First-principles data

methylated amorphous SiO2 as a model for SiOCH, with 2.8 Si–CH3 nm⁻² and 1.4 OH nm⁻², reaction O-H* + GeH4 → O-GeH3* + H2, 1.45 nm² supercell, gas pressure 10 Pa; transition-state theory on optB88-vdW//r²SCAN+rVV10 (remark: not checked against measurements; one patch of a glass that a learned potential made; the slab may have a lower form); Arrhenius activation energy for desorption of the gaseous product at 250 °C: 0.00 eV; log10 of the desorption rate constant of the gaseous product in s⁻¹ at 250 °C: 12.2
NH2/NH-terminated amorphous Si3N4 (4.3 NH2/nm², 4.3 NH/nm²), reaction N-H* + MoO2(acac)2 → N-MoO2(acac)* + Hacac (MoO2(acac)2 = bis(acetylacetonato)dioxomolybdenum), 2.33 nm² supercell, gas pressure 10 Pa; transition-state theory on optB88-vdW//r²SCAN+rVV10 (remark: not checked against measurements; its edge-sharing tetrahedra may be unusually reactive; one patch of a glass that a learned potential made; the slab has a lower form); Arrhenius activation energy for desorption of the gaseous product at 250 °C: 0.71 eV; log10 of the desorption rate constant of the gaseous product in s⁻¹ at 250 °C: 11.4